Calculated properties

Formula; Space group; Case; Theory; Remark; Highest optical phonon frequency at Γ [cm⁻¹]
ordered Sc0.5Al0.5N; P4/mmm, tetragonal; -; rSCAN; without LO-TO splitting; 655
WPCl; -; freestanding sheet, in-plane ε_xx = ε_yy = +2%; PBEsol; without LO-TO splitting; 390